Calculated properties

* vacuum-separated HfO2 (-111) slab containing 8 cation layers and constructed from the monoclinic structure (space group P21/c), with 4 × (O replaced by 2 F) on each face per 44 Å² cell: r2SCAN+rVV10 (remark: not checked against measurements) effective coordination number (ECoN) of cation layer 1, counted from the surface (average of the two surfaces) 6.6, effective coordination number (ECoN) of cation layer 2, counted from the surface (average of the two surfaces) 6.8, effective coordination number (ECoN) of cation layer 3, counted from the surface (average of the two surfaces) 6.7, effective coordination number (ECoN) of cation layer 4, counted from the surface (average of the two surfaces) 6.8
* a free-standing (111) film of 2 cation layers cut from monoclinic (P21/c) ZrO2, with 4 H2O taken up on each face per 49 Å² cell: r2SCAN+rVV10 (remark: not checked against measurements) effective coordination number (ECoN) of cation layer 1, counted from the surface (average of the two surfaces) 6.6
* a free-standing (111) film of 5 cation layers cut from monoclinic (P21/c) Hf0.5Zr0.5O2, Hf and Zr in alternate planes, with 2 H2O taken up on each face per 49 Å² cell: r2SCAN+rVV10 (remark: not checked against measurements; sensitive to the arrangement of H) effective CN in cation plane 1, counted from the surface of higher vacuum energy 6.3, effective CN in cation plane 2, counted from the surface of higher vacuum energy 6.6, effective CN in cation plane 3, counted from the surface of higher vacuum energy 6.7, effective CN in cation plane 4, counted from the surface of higher vacuum energy 6.6, effective CN in cation plane 5, counted from the surface of higher vacuum energy 6.3